Task: estimate the PET-OMat-S (machine-learned potential) result for WRhNi$_{2}$ (P4/mmm, tetragonal).
Answer: bulk modulus K 236 GPa

Q: What does r2SCAN meta-GGA give for ZnPtF$_{6}$ (R-3, rhombohedral)?
A: The bulk modulus K is 42 GPa.

Task: estimate the MACE-MPA-0 (machine-learned potential) result for In5P4As (R-3m).
Answer: bulk modulus K 76 GPa

Task: estimate the DFT (PBEsol) result for V$_{2}$CrMn (P4/mmm, tetragonal).
Answer: bulk modulus K 253 GPa